Compound	Symmetry	Case	Theory	Remark	Result
Ba3Fe2PbO9	P-3m1	-	HSE12s	not the ground state	cell volume per atom 13.2 A^3/atom
ScCu₄In	F-43m, no. 216	ε = +2.4% along [001], all other strain components zero	PET-OMat-S (machine-learned potential)	-	minimum optical phonon frequency ω_min at the Γ point (imaginary modes negative) 95.88 cm^-1
Zr₂S₃Te	P3m1, no. 156	-	BEEF-vdW	-	D(E) averaged from about 0.2 eV below to about 0.2 eV above E_F 0.265 states/eV per atom
Na₂ZnSnCl₆	R3, no. 146	in the Na₂CdSnCl₆ lattice	r²SCAN	-	average nearest-neighbor distance 2.570 Å; average of the 6 shortest interatomic distances from the Zn site 2.564 Å
ScAl₄N₅	I4/m, no. 87	-	HSE	-	minimum optical phonon frequency ω_min at the Γ point (imaginary modes negative) 298.0 cm^-1
Rb₂TlI₃	Immm, no. 71	-0.75% biaxial strain parallel to (001)	HISS+SOC	-	cell volume per atom 47.7 A^3/atom
AlGaSSe₂	Cc, no. 9	-	vdW-DF3-opt2	doubtful: it includes the strain energy of another functional's geometry	alloy formation enthalpy from the I41md parent compounds Ga₂SSe₂ and Al₂SSe₂ 3.472 meV/atom
MoPtNi2	I-4m2	-	MACE-MPA-0 (machine-learned potential)	-	cell volume per atom 13.2 A^3/atom